Simulation summary

* pristine Mo(110) after an uptake of 4.8 H atoms nm⁻², recoil ejection of MoH from the surface, outward-normal kick to the whole MoH group incl. shared ligands, 10 Mo-Mo, 1 Mo-H and 2 H-Mo bonds to the surface, Mo 1.10 Å below the highest atom, 0.84 nm² cell, 0 K: r2SCAN meta-GGA average Bader charge on the bonded H neighbours prior to recoil -0.43 e, average Bader charge on the bonded Mo neighbours prior to recoil 0.08 e